Computed values

a single interstitial Ru atom in a-Zr₂Al₂O₇ (q = +2, E_F = E_g/2 above the VBM, average of the lowest-energy sites of all cells) was studied in HSE06 on r2SCAN geometries (remark: not checked against measurements; a learned potential made the glass; the glass settled further in some cells), where its solution energy (atomic Ru reference) equals -3.60 eV.
Within harmonic transition-state theory on RPBE//rev-vdW-DF2, MoO₂Cl₂* + Zn* → MoO₂Cl* + ZnCl* over Mo(110) at an Zn precoverage of 14.3 per nm² (simulation cell of 1.12 nm² in the surface plane) (remark: the barrier may be too low, as DFT didn't follow the whole path; DFT didn't follow the whole path; may be too fast, as any rise to the separated fragments isn't counted) is found to have a base-10 logarithm of the per-site forward rate constant in s⁻¹ at 200 °C and unit coverages of 11.1, a base-10 logarithm of the per-site forward rate constant in s⁻¹ at 300 °C and unit coverages of 11.3 and a base-10 logarithm of the per-site forward rate constant in s⁻¹ at 400 °C and unit coverages of 11.4.